crystal	space group	case	theory	remark	lattice thermal conductivity along b at 300 K by the Boltzmann equation in a learned potential [W/(m K)]	lattice thermal conductivity along c at 300 K by the Boltzmann equation in a learned potential [W/(m K)]
Mg4VO5	R-3m	temperature: 300	Boltzmann equation in PET-OMat, on a structure that the potential relaxed and DFT didn't	without scattering by spins	22.59	15.44
vanadium(II) fluoride	Pa-3	temperature: 300	Boltzmann equation in PET-OMat, on a structure that the potential relaxed and DFT didn't	without scattering by spins	13.29	13.29